Simulation summary

1. orthorhombic Nd3CaTe4 (space group Cmmm): r2SCAN mean atomic volume 32.1 Å3/atom